Computed values

step Rh(1,5-COD)(Cp)* ⟶ Rh(cyclo[CCH2CH2CHCHCH2CH2CH])(Cp)* + H* on the (211) surface of Rh, cod: 1,5-cyclooctadiene; optB88-vdW//rev-vdW-DF2 (remark: the same calculation in rev-vdW-DF2 missed its lab check; an adsorbate's ring lies on the surface, and has nearly left its metal); activation barrier from the adsorbed reactant 0.42 eV
indium zinc oxide (amorphous, 1 In per 5 Zn), O atom (bonded to 3 In and 1 Zn at 2.05 to 2.29 Å), non-defective cell, melt-quench realization 5; r2SCAN with semicore states (remark: such values missed their lab check; a learned potential made the glass); quadrupole coupling C_Q of ¹⁷O 2.28 MHz